Calculated properties

With r2SCAN+D4, we obtain for Sb2Te2S in R-3m (orbitals: S Sb Te) a calculated minimum vertical gap of the isolated monolayer minus its band gap of 0.19 eV, an ionisation energy of a free-standing layer of 5.113 eV, a vacuum-level shift from one side of a freestanding layer to the other of 0.00 eV, a calculated band gap increase from bulk to freestanding monolayer of 0.61 eV and an isolated-layer net areal moment density m/A of 0 μB per nm².
With the study of adsorption in HSE06+D4 (starting from r2SCAN's structures), we obtain for V2Zn3TeO10(010) in P2_1/c an energy of adsorption of OH from the D4-corrected HSE06 hybrid functional of 1.77 eV.
Calculations on Al3Ni2Gd in P6/mmm with r2SCAN, from the Fermi surface yield a mean plasma frequency of 3.67 eV.
With r2SCAN+rVV10, we obtain for Bi2AsTe in R-3m a formation energy from the elements of -0.04 eV/atom.
Calculations on Ga on Sn's site in Sn3GeO8 in Immm with the study of a defect (r2SCAN, against HSE06's band edges, with one trapped carrier's self-interaction removed) yield a defect formation energy at mid-gap under the most favorable growth conditions of 1.25 eV.
Calculations on ZnHg2S3 in Cc with r2SCAN+rVV10 yield a percentage area of the main crystallographic form in the equilibrium habit of 33 % and a particle sphericity from the Wulff construction of 0.91.
Calculations on Ni9Ti2Zr in R-3m with r2SCAN yield a G of 95 GPa and an elastic modulus of 247 GPa.
Calculations on interstitial H in AgCuHgGeTe4 in I-4 with a hydrogen-like model (on r2SCAN's band mass) (remark: a hydrogen-like estimate) yield a depth of the defect donor level from the conduction band edge (HSE06 hybrid functional) of 0.01 eV and a depth of the deepest CTL from the closest band edge (HSE06 hybrid functional) of 0.01 eV.
Calculations on In4Rh2Tm5 in Pbam with r2SCAN yield a cell volume per atom of 22.9 Å³/atom.
With r2SCAN, we obtain for CaZr3O in Cmcm an elongation of the equilibrium morphology of 1.06, an equilibrium crystal shape (ECS) flatness of 1.268, a percentage area of the main crystallographic form in the equilibrium habit of 34 %, an average surface energy γ_avg of the Wulff particle of 1.16 J m-2, an energy of formation for a particle 5 nanometres in size of -0.784 eV/atom and a particle sphericity from the Wulff construction of 0.93.
With band alignment in G0W0 (on r2SCAN's bands), we obtain for Cs2TeO2F4(101) in I4/mmm a G0W0 ionization potential of the most stable surface of 8.44 eV and an electron affinity χ at the G_0W_0 level of 1.24 eV.
With r2SCAN, we obtain for Hf24Si15Sb in Imm2 a calculated density of 11.02 g/cm³, an energy above the lowest-energy combination of other phases of 13 meV/atom, a cohesive energy of 6.45 eV/atom and a DOS at EF of 0.55 per eV per atom.
With r2SCAN+rVV10, we obtain for Dy4Te3S4(11-1) in C2/m (remark: 4f levels left out) an EA (semi-local DFT) of 3.96 eV and a semilocal IP of 5.62 eV.
With r2SCAN, we obtain for BiPd(20-21) in P6_3/mmc a γ_surf of 0.69 J m-2.
Calculations on SrMo4O12 in Im-3m with r2SCAN+U yield a cell volume per atom of 13.3 Å³/atom.
With r2SCAN, we obtain for Ir3MoTi4(114) in I4/mmm an electron work function of 4.57 eV.
With HSE06, we obtain for normal spinel Mg2SnO4 in Fd-3m a total magnetic moment per atom of 0.00 μB per atom.
With HSE06, we obtain for NbBi3O7 in C222_1 a cell volume per atom of 14.8 Å³/atom.
With r2SCAN, we obtain for Be7AuMg8Si16P32 in I-4 a G of 48 GPa and an elastic modulus of 122 GPa.
Calculations on interstitial Ga in Sr2Zr7O16 in R-3 with the study of a defect (r2SCAN, against HSE06's band edges) yield a defect formation energy at mid-gap under the most favorable growth conditions of 1.65 eV and an interstitial E_f at EF = Eg/2 (elemental chemical potential) of 1.65 eV.
Calculations on Zr9O2N4 in C2/m with PBEsol yield a cell volume per atom of 14.2 Å³/atom.
With r2SCAN+rVV10, we obtain for SiO in P4/nmm a total magnetic moment per atom of 0.00 μB per atom.
With r2SCAN+rVV10, we obtain for VPtTe5 in Cmcm (spin-unpolarized) a cell volume per atom of 26.8 Å³/atom.
With r2SCAN, we obtain for the (112) surface of Re3Fe in I4/mmm an electron work function of 5.23 eV.